Calculated properties

Crystal, System, Method, Remark, ΔE vs. AbbA BccB stacking [meV per unit cell], Perpendicular distance between facing atomic planes of neighbouring layers [Å]
bilayer of GaSe-type GaInTe2 (Te-In-Ga-Te from the bottom) on GaSe-type GaInTe2 (Te-Ga-In-Te from the bottom) midway between AbbA BccB and AbbA CaaC stacking, "registry given bottom first, anions in caps", optB86b-vdW, not checked against measurements; sensitive to the choice of valence shells, 21.63, 3.447